Crystal  Symmetry  Case  Method  Remark  Formation energy [eV]
Ge3Si3C2  No. 160  neutral vacant Ge site (next to 1 C), 32 atoms per supercell, pure elements as reference  DFT-LDA  doubtful: it includes the strain energy of another functional's geometry  0.1
WMo3S6Se2  Cm  neutral Mo vacancy (site 1 of 3), 24-atom cell, from the pure elements  SCAN  doubtful: it includes the strain energy of another functional's geometry  5.8